Calculated properties

Crystal; Symmetry; Functional; Result
hexagonal CsRbMn2Cl6; P6_3/mmc; r2SCAN+U+rVV10; calculated direct gap Eg^dir 4.67 eV
trigonal PbMgZnF6; P-31c; DFT-HSE06; "calculated direct gap Eg^dir 6.45 eV; calculated band gap with SOC 5.72 eV; calculated minimum vertical band gap in the presence of SOC 5.94 eV"